According to DFT-r2SCAN, Y2Pt6Si(0001) (R-3m) (17.3 Å thick film) has a work function of 4.77 eV. According to DFT-PBEsol, ScNiAlN(100) (P4/nmm) (9.9 Å thick film) has a work function of 3.68 eV. According to r²SCAN+SOC, the (110) surface of TiNb (I4/mmm) (14.7 Å film) has a work function of 3.43 eV. According to DFT-HSE06, a film with its surfaces parallel to the (10-11) planes of Zn4Al (parent-cubic {733} orientation, thickness of about 10 Å, with replacement of the outermost zinc by cadmium) has a work function of 4.21 eV. According to DFT-PBEsol, B2 ScZn(110) (11.7 Å thick film) has a work function of 3.91 eV. According to r²SCAN+SOC, AuCu2InSn4(11-20) (P-3m1) (10.8 Å thick film) has a work function of 4.41 eV. According to DFT-r2SCAN, a film with its surfaces parallel to the (0001) planes of NbNi3 (slab thickness of about 13 Å) has a work function of 4.92 eV. At the DFT-HSE06 level, the (100) surface of SrMg2PtGe (I4mm) (8.8 Å film) shows a work function of 3.42 eV.